LAK on r2SCAN geometries gives an In atom (bonded to 5 O; 3.74 Å from the defect) at an O vacancy holding one H (charge -1; as H on metal; the missing O was bonded to 2 In, 1 Ga and 1 Zn; nearest metals Zn at 1.8 Å, Ga at 1.9 Å, In at 2.0 Å, In at 2.6 Å and In at 3.8 Å) in low-density amorphous structure of InGaZnO₄ at 5.24 grams per cubic centimetre (remark: such values missed their lab check, which had only other elements; a learned potential made the glass; it may ionize in a larger cell; metals trap two of the electrons, and in HSE06 such forms are almost never as stable as charge +1) a C_Q(¹¹⁵In) of 204 MHz.